[DFT-r2SCAN] tetragonal zirconium palladium antimonide (Zr4Pd5Sb5) in I-4, tetragonal: Fermi velocity = 3.07 10⁵ m/s
[DFT-r2SCAN] cubic intermetallic Mg3TiNi2 in Fd-3m, cubic: Fermi velocity = 3.11 10⁵ m/s
[DFT-r2SCAN] tetragonal intermetallic HfZr2Pd in P4mm, tetragonal: Fermi velocity = 3.93 10⁵ m/s
[DFT-r2SCAN] cubic intermetallic Ti3In in Pm-3n, cubic: Fermi velocity = 1.53 10⁵ m/s
[DFT-r2SCAN] hexagonal intermetallic TiNi3 in P63/mmc, hexagonal: Fermi velocity = 2.51 10⁵ m/s
[DFT-r2SCAN] monoclinic titanium palladium antimonide (Ti7Pd9Sb9) in C2, monoclinic: Fermi velocity = 1.28 10⁵ m/s
[DFT-r2SCAN] ScZr2Pd in Cmcm: Fermi velocity = 2.82 10⁵ m/s
[DFT-r2SCAN] hexagonal intermetallic Lu5Ir3 in P63/mcm, hexagonal: Fermi velocity = 3.46 10⁵ m/s